{"formula": "Gd2LiNaO4", "sg": "#13", "xc": "DFT-r2SCAN", "magnetic moment [μ_B/atom]": 0.00}
{"formula": "ZnYSi", "sg": "#119", "xc": "DFT-r2SCAN", "magnetic moment [μ_B/atom]": 0.00}
{"formula": "LiAlSi2O6", "sg": "P21212", "xc": "DFT-r2SCAN", "magnetic moment [μ_B/atom]": 0.00}
{"formula": "Be2I3Br", "sg": "#5", "xc": "r2SCAN+rVV10", "magnetic moment [μ_B/atom]": 0.00}
{"formula": "GaCo4Mn", "sg": "#156", "xc": "DFT-r2SCAN", "magnetic moment [μ_B/atom]": 1.67}
{"formula": "NH4H2PCl2", "sg": "#12", "xc": "r2SCAN+D4", "magnetic moment [μ_B/atom]": 0.00}
{"formula": "MnRbTe2", "sg": "#119", "xc": "DFT-r2SCAN", "magnetic moment [μ_B/atom]": 1.00}
{"formula": "(C2H4O)2(Cl2)", "sg": "#2", "xc": "r2SCAN+D4", "magnetic moment [μ_B/atom]": 0.00}
{"formula": "FeCuSeS", "sg": "#33", "xc": "DFT-r2SCAN", "magnetic moment [μ_B/atom]": 0.00}
{"formula": "SnK2O2", "sg": "#19", "xc": "DFT-HSE06", "magnetic moment [μ_B/atom]": 0.00}
{"formula": "MnO(SO4)·H2O", "sg": "C2", "xc": "DFT-r2SCAN", "magnetic moment [μ_B/atom]": 0.00}
{"formula": "FeCsOSe", "sg": "#46", "xc": "DFT-r2SCAN", "magnetic moment [μ_B/atom]": 0.00}
{"formula": "NaLi3TiO4", "sg": "Fmm2", "xc": "r2SCANh", "magnetic moment [μ_B/atom]": 0.00}
{"formula": "MnCd3Te4", "sg": "#31", "xc": "DFT-HSE06", "magnetic moment [μ_B/atom]": 0.00}
{"formula": "Pb4Pd3Cs2", "sg": "#166", "xc": "DFT-r2SCAN", "magnetic moment [μ_B/atom]": 0.00}
{"formula": "1T-vanadium ditelluride", "sg": "#164", "xc": "DFT-PBEsol", "magnetic moment [μ_B/atom]": 0.00}
{"formula": "CaFeO5As", "sg": "#15", "xc": "DFT-HSE06", "magnetic moment [μ_B/atom]": 0.00}
{"formula": "CrO(OH)", "sg": "P213", "xc": "DFT-PBE", "magnetic moment [μ_B/atom]": 0.00}
{"formula": "MnCuAl2", "sg": "I4/mmm", "xc": "DFT-r2SCAN", "magnetic moment [μ_B/atom]": 0.00}
{"formula": "BePt2K", "sg": "#166", "xc": "r2SCAN+rVV10", "magnetic moment [μ_B/atom]": 0.00}
{"formula": "GdLa2O4Br", "sg": "#123", "xc": "r2SCAN+rVV10", "remark": "the magnetic order is undecided", "magnetic moment [μ_B/atom]": 0.00}
{"formula": "Mg7Bi5", "sg": "R-3m", "xc": "r2SCAN+rVV10", "magnetic moment [μ_B/atom]": 0.00}
{"formula": "EuCl2·2H2O", "sg": "#15", "xc": "r2SCAN+D3", "remark": "the magnetic order is undecided", "magnetic moment [μ_B/atom]": 0.78}
{"formula": "Cr2Mn2MgSe6", "sg": "#148", "xc": "DFT-r2SCAN", "magnetic moment [μ_B/atom]": 1.45}